Computed values

According to r2SCAN+rVV10, In2BeTe4 (I-4) (remark: with a line 70% as strong at 129 cm⁻¹) has a strongest Raman line above 50 cm⁻¹ of 103 cm⁻¹.